Simulation summary

BaMn2(PO4)2 (R-3, No. 148) by r2SCAN+U -> Néel temperature 120 K, T_ord (mean field) 310 K, Curie-Weiss temperature θ_CW -316 K, energy width of the spin-wave spectrum 32 meV, maximum magnon velocity 11 km s⁻¹